Calculated properties

Formula & Space group & Case & Method & Remark & Result \\
\hline
Zn-doped GaP (F-43m, 3.9×10²⁰ cm⁻³, 1.56% of Ga sites substituted) & - & periodic array of neutral dopants, at the undoped r2SCAN lattice, no spin-orbit coupling & r²SCAN & the same calculation in HSE06 missed its lab check & calculated change in the band gap (undoped host with as many holes in jellium) 0.012 eV; optical effective mass (undoped host with as many holes in jellium) 0.441 m_e; unscreened plasma energy (undoped host with as many holes in jellium) 1.10 eV \\
MoSi2 & I4/mmm & dissolved Rh, rich limits set by the pure elements or spontaneous vacancies, ignoring other compounds & optB86b-vdW on r2SCAN geometries & not checked against measurements; may not be converged with the cell's size; this route is in doubt & equilibrium activation energy of diffusion as an interstitial, from its most stable site (Mo-rich) 5.46 eV; equilibrium activation energy of diffusion as an interstitial, from its most stable site (Si-rich) 6.84 eV \\
V_As near the HfO2/GaAs(110) interface & - & 3.1 Å into the GaAs from interface 1, the upper (110) face of GaAs against HfO2, at a site bonded to 4 Ga, Fermi level at the VBM of GaAs, against grey As & HISS & one site in one model; the defect moves or rebonds away from this site; not converged with the cell's size; not checked against measurements & formation energy (charge -3) 6.16 eV \\
bixbyite indium(III) oxide & Ia-3 & O-site P, charge +3, P relaxed off the site, like an interstitial beside a vacancy, no free-carrier scattering, 1e20 defects/cm³ & r2SCAN + T-matrix and Boltzmann transport & this method missed its lab check on dopants that give free carriers; the defect's scattering is probably a little low & lattice thermal conductivity at 300 K (with only the defect's force-constant change) 7.54 W/(m K) \\
freestanding (111)-oriented cubic Fm-3m HfO2 thin film with a thickness of 5 cation layers & - & with 4 H2O taken up on each face per 44 Å² cell & PBEsol on r2SCAN+rVV10 geometries & not checked against measurements; the film left that phase as it relaxed, and what it became depends on the search & energy relative to the bulk monoclinic (P21/c) phase and free H2O at 0 K 38.0 meV per cation \\
amorphous 3:1:1 indium-gallium-zinc oxide & - & Ga atom (neighbours O at 1.86, 1.87, 1.90 and 1.99 Å; nearest metal Zn at 3.14 Å), defect-free, quenched sample 8 & r2SCAN ΔSCF & not checked against measurements; a learned potential made the glass & core-level Ga 2p binding-energy shift (relative to its element's mean in the defect-free film) -0.01 eV \\
ScF3(100) slab at its fivefold-coordinated site & - & reaction Sc* + 3 F* + 2 Htfac(g) → Sc vacancy + ScF(tfac)2(g) + 2 HF(g) (tfac = trifluoroacetylacetonate) at a top Sc atom (originally bonded to 5 F), 1.62 nm² cell & rev-vdW-DF2//r2SCAN+rVV10 & r2SCAN+rVV10 missed its lab check on which materials etch; includes a rearrangement of the surface; the vacancy's form may be peculiar to r2SCAN+rVV10 & overall reaction energy per atom removed 4.05 eV \\
amorphous Ga-Zn oxide (Ga:Zn = 5:1) & - & O atom (bonded to 2 Ga and 1 Zn; 3.79 Å from the defect) at an O vacancy with one H 4.0 Å away (charge +1; as H on metal; the missing O was bonded to 3 Ga; the metals nearest to the vacant site are Ga at 1.7 Å, Ga at 2.1 Å, Ga at 2.4 Å, Ga at 3.0 Å and Ga at 3.4 Å) & HSE06 on r2SCAN geometries & such values missed their lab check; a learned potential made the glass; includes a lasting rearrangement of the glass & quadrupole coupling C_Q of ¹⁷O 5.43 MHz \\